Simulation summary

Mn5Co3Ni6 (No. 8) was studied in PBEsol (remark: doubtful), where its ⟨dNN⟩ (Mn site, 12-fold coordination) equals 2.430 Å.

Fe2Mn3Pd4 (C2/m) was studied in PBEsol (remark: not the ground state), where its ⟨dNN⟩ (Mn site, 12-fold coordination) equals 2.687 Å.

Fe2Mn5Ni3 (C2/m) (on the lattice of Fe2Pt5Ni3) was studied in PBEsol, where its ⟨dNN⟩ (Mn site, 12-fold coordination) equals 2.673 Å.

Fe3CoMn2 (No. 12) was studied in PBEsol (remark: doubtful), where its ⟨dNN⟩ (Mn site, 12-fold coordination) equals 2.449 Å.

MnFeCo16 (No. 12) was studied in r2SCAN, where its ⟨dNN⟩ (Mn site, 12-fold coordination) equals 2.547 Å.